Calculated properties

Compound	Case	Method	Remark	Ru Bader charge (ground state) [e]	q_Bader(Ru) with the core hole (hole charge included) [e]
bare Ru(0001)	surface Ru atom (bonded to 9 Ru, and to Cl of the adsorbate; level with the adsorbate-free surface's top heavy atom; one of 5 alike) beside reacted SiMeCl3 (split into CH3Cl2Si (on Ru) and Cl (on Ru)), coverage 0.99 per nm²	r2SCAN on r2SCAN+rVV10 geometries	other products may be lower	0.08	-0.21